Simulation summary

Compound, System, Theory, Remark, Binding energy E_b of the nickel 2p3/2 level with respect to the vacuum level of the surface without adsorbates (calibrated to one measured line) [eV]
α-cristobalite SiO₂(101) surface with 4.9 single silanol groups per nm², "Ni atom (in C5H5Ni; bonded to 5 C, and to O of the surface) of the adsorbed product of the step O-H* + NiCp2 → O-Ni(C5H5)* + CpH, coverage 0.61 per nm²", PBEsol ΔSCF on r2SCAN+rVV10 geometries, "its lab check passed, but had no case like this; its calibration, in a metal, may not carry over; the product may have lower forms; less sure, as electrons probably drifted into a level that the hole pulls down; about the mean of a spin-split line; functionals disagree widely; less sure for a transition metal in a compound", 860.25